Simulation summary

Crystal & Space group & System & Method & Density of states within about 0.4 eV of the Fermi level [states/eV per atom] \\
\hline
A15 AlNb$_{3}$ & - & nickel at the aluminum position (Ni$_{Al}$), 1/8 substitution & OFR2 & 1.227 \\
AuPdCa & C2/m, no. 12 & - & HSE & 0.282 \\
Sn$_{2}$RhLa & C2/m, no. 12 & barium at the lanthanum position (Ba$_{La}$) (14-fold site), 1/8 substitution & vdW-DF3-opt2 & 0.542 \\
NiYSi & I4$_{1}$md, no. 109 & - & r²SCAN & 0.663 \\